Simulation summary

wurtzite CoO(0001) with 5.7 bridging OH per nm² (a model of cobalt's native oxide), carrying the product of O-H* + RuCpEt(CO)2 → O-RuEt(CO)2* + CpH, reaction RuEt(CO)2* + H2 → RuH(CO)2* + C2H6, 1.40 nm² supercell by r²SCAN+rVV10 (remark: not checked against measurements; a higher saddle may lie on the way) => activation barrier (from the adsorbed state) 0.81 eV, transition-state energy (relative to the separated reactants) 0.69 eV
clean copper (110) surface, reaction Hf(NMe2)4 → Hf(NMe2)3* + NMe2* (Hf(NMe2)4 = tetrakis(dimethylamido)hafnium) at a full inhibitor layer of aniline (bound by aniline → C6H6N* + ½ H2; 3.7 per nm²), 1.08 nm² supercell, gas pressure 10 Pa by transition-state theory on rev-vdW-DF2//r²SCAN+rVV10 (remark: not checked against measurements; an unconfirmed saddle; the product can fall back, so it assumes a further step that takes 1 s; with estimated vibrations) => log10 of the net rate per site in s⁻¹, ignoring competing reactions (150 °C) -29.7, log10 of the net rate per site in s⁻¹, ignoring competing reactions (250 °C) -27.0, log10 of the net rate per site in s⁻¹, ignoring competing reactions (350 °C) -25.6
bare Mo(110), reaction C8H17S* → C8H16 + SH* at a full inhibitor layer of 1-octanethiol (bound by OctSH → C8H17S* + ½ H2; 5.9 per nm²), 1.54 nm² cell by transition-state theory on optB88-vdW//r²SCAN+rVV10 (remark: r2SCAN+rVV10 missed its lab check on layers' densities and losses; a higher saddle may lie on the way; with estimated vibrations) => log10 of the net rate per site in s⁻¹, ignoring competing reactions (150 °C) -11.3, log10 of the net rate per site in s⁻¹, ignoring competing reactions (250 °C) -5.6, log10 of the net rate per site in s⁻¹, ignoring competing reactions (350 °C) -2.0, log10 of the net rate per site in s⁻¹, ignoring competing reactions (450 °C) 0.3
a-SiO2 with a surface OH coverage of 4.1 per nm², reaction O-H* + Ru(tmm)(CO)3 → O-Ru(CO)3(tmm·H)* (Ru(tmm)(CO)3 = tricarbonyl(trimethylenemethane)ruthenium) at a full inhibitor layer of benzoic acid (bound by PhCOOH + OH* → C7H5O2* + H2O; 3.4 per nm²), 1.45 nm² supercell, gas pressure 10 Pa by transition-state theory on r²SCAN+rVV10 (remark: not checked against measurements; from a constrained structure, not a true saddle; one patch of a glass that a learned potential made; other bonds change too; the slab has a lower form; with estimated vibrations) => log10 of the prefactor of the reaction from the adsorbed state in s⁻¹ (250 °C) 11.9, log10 of the rate constant of the reaction from the adsorbed state in s⁻¹ (250 °C) -16.9
chlorinated monoclinic HfO2(-111), with 2.3 terminal Cl and 6.9 bridging Cl per nm², reaction Cl* + Hf(OtBu)4 → OtBu* + HfCl(OtBu)3 (Hf(OtBu)4 = tetrakis(tert-butoxo)hafnium), 1.31 nm² cell, gas at 10 Pa by transition-state theory on rev-vdW-DF2//r²SCAN+rVV10 (remark: this method missed its lab check on sticking probabilities; a higher saddle may lie on the way; crowded by its periodic images; includes the strain of a crowded layer) => Arrhenius activation energy of the reaction from the adsorbed state (250 °C) 2.24 eV, log10 of the rate constant of the reaction from the adsorbed state in s⁻¹ (250 °C) -12.9, log10 of the reverse rate constant in s⁻¹ (250 °C) -12.6, log10 of the reaction probability per collision (250 °C) -24.7
bare TiN(100), reaction [C3H4F3S]* + Ru(tmm)(CO)3 → [C3H4F3S]Ru(tmm)(CO)2* + CO (Ru(tmm)(CO)3 = tricarbonyl(trimethylenemethane)ruthenium) at a full inhibitor layer of CF3C2H4SH (bound by CF3C2H4SH → C3H4SF3* + ½ H2; 5.6 per nm²), 1.78 nm² cell by optB88-vdW//r²SCAN+rVV10 (remark: not checked against measurements; from a constrained structure, not a true saddle) => transition-state energy (relative to the separated reactants) 7.80 eV, activation barrier (from the adsorbed state) 8.17 eV
bare Co(0001), reaction MoO2Cl2 → MoOCl2* + O* at a full inhibitor layer of butylphosphonic acid (bound by BuPO3H2 → PC4H10O3* + ½ H2; 5.4 per nm²), less one molecule per cell,, 1.47 nm² cell by optB88-vdW//r²SCAN+rVV10 (remark: not checked against measurements; from a constrained structure, not a true saddle; the inhibitors move aside, over an unknown barrier; the top may be a constrained point on the way into the layer) => transition-state energy (relative to the separated reactants) 0.09 eV, shift of the transition-state energy by the inhibitor (inhibited less uninhibited surface, each at its best site) 1.59 eV
clean ruthenium (0001) surface, trihydrido(trimethylamine)aluminium adsorbed on a full inhibitor layer of butanethiol (bound by BuSH → C4H9S* + ½ H2; 5.7 per nm²), less one molecule per cell,, 1.57 nm² supercell by rev-vdW-DF2//r²SCAN+rVV10 (remark: not checked against measurements) => molecular adsorption energy (negative if bound) -0.44 eV
Si(110) at 1 ML H coverage (one H on every top-layer Si), reaction Si-H* + MoCl5 → Si-MoCl4* + HCl, 1.25 nm² supercell by r²SCAN+rVV10 => length of the new Mo-Si bond in the product 2.70 Å
clean c-TaN(100), distorted, HfCl4 adsorbed on a full inhibitor layer of aniline (bound by aniline → C6H6N* + ½ H2; 3.9 per nm²), less one molecule per cell,, 1.54 nm² supercell, gas pressure 10 Pa by transition-state theory on r²SCAN+rVV10 (remark: not checked against measurements; its electronic state is in doubt; the ideal slab's distortion is peculiar to this cell; with estimated vibrations) => log10 of the equilibrium fractional coverage by the intact molecule, ignoring reactions (250 °C) 0.0
bare W(110), reaction [C6H6N]* + WF6 → F* + [C6H6N]WF5* at a full inhibitor layer of aniline (bound by aniline → C6H6N* + ½ H2; 2.7 per nm²), 1.48 nm² cell by r²SCAN+rVV10 (remark: not checked against measurements; from a constrained structure, not a true saddle) => transition-state energy (relative to the separated reactants) 0.01 eV
hydroxylated monoclinic ZrO2(-111), with 4.5 bridging OH per nm², carrying the product of O-H* + Ru(EtCp)(NC4H4) → O-Ru(EtCp)* + pyrrole, reaction Ru(EtCp)* + H2 → RuH* + EtCpH, 1.33 nm² supercell by r²SCAN+rVV10 (remark: the precursor's own reaction is doubtful) => length of the new Ru-H bond in the product 1.60 Å
clean Cu(111) vs. amorphous SiO2 with 4.1 OH/nm², initial uptake of bis(N,N'-diisopropylacetamidinato)cobalt with no inhibitor, p_precursor = 10 Pa by transition-state theory on optB88-vdW//r²SCAN+rVV10 (no better than guessing on published processes) (remark: r2SCAN+rVV10 missed its lab check on sticking probabilities; first steps on ideal surfaces, not a film's selectivity; one patch of a glass that a learned potential made; the slab has a lower form; this approach missed its lab check on selectivity; uptake on Cu(111) may be too high; uptake on SiO2 is rough) => log10 of the uptake rate on Cu(111) over that on SiO2 (150 °C) 0.0, log10 of the uptake rate on Cu(111) over that on SiO2 (250 °C) 0.6, log10 of the uptake rate on Cu(111) over that on SiO2 (350 °C) 1.3
a-Al2O3 with a surface OH coverage of 7.2 per nm², reaction O-H* + MoCl5 → O-MoCl4* + HCl at a full inhibitor layer of phenylphosphonic acid (bound by PhPO3H2 + OH* → PC6H6O3* + H2O; 3.6 per nm²), 1.11 nm² supercell by optB88-vdW//r²SCAN+rVV10 (remark: not checked against measurements; one patch of a glass that a learned potential made; other bonds change too; the slab has a lower form) => reaction energy (from the separated reactants to the adsorbed products) 1.84 eV, reaction energy (from the separated reactants to the separated products) 1.94 eV
pristine W-terminated WC(0001) surface, reaction MoO2Cl2 → MoOCl* + O* + Cl* (in which further bonds part too), 0.88 nm² supercell by RPBE//r²SCAN+rVV10 (remark: r2SCAN+rVV10 missed its lab check on barriers; a lower path may exist; a structure isn't fully relaxed; other bonds change too) => transition-state energy (relative to the separated reactants) -1.03 eV
Si0.5Ge0.5(100)(2×1) at 1 ML H coverage (one H on each dimer atom), SiCl4 adsorbed, 1.22 nm² supercell by r²SCAN+rVV10 (remark: one random arrangement of the alloy) => shortest distance from the molecule's Si to the surface's H 3.10 Å